DFT results

| Crystal | Symmetry | Case | Functional | Result | expt. |
|---|---|---|---|---|---|
| InAuNiSn | P3m1 | +0.75% biaxial strain in the (11-20) plane | DFT-PBEsol | density of states within about 0.2 eV of the Fermi level 0.515 states/eV per atom; mean Fermi velocity 7.448 10⁵ m/s; Drude plasma energy (mean over directions) 6.930 eV; resistivity times mean free path, ρλ (mean over directions) 9.014 10⁻¹⁶ Ω m²; mean in-plane stress, positive in tension 0.979 GPa | - |
| intermetallic ZrCuSn | #186 | - | HISS | density of states within about 0.2 eV of the Fermi level 0.342 states/eV per atom | - |
| InSiO3 | #162 | - | DFT (r2SCAN) | electron effective mass 0.35 m_e | - |
| NiAs-type magnesium telluride | #194 | +1.5% equibiaxial strain in (0001) | evGW0@r2SCAN | theoretical band gap 1.85 eV | unstrained MgTe (phase not stated): band gap 3.5 eV (approximate value) |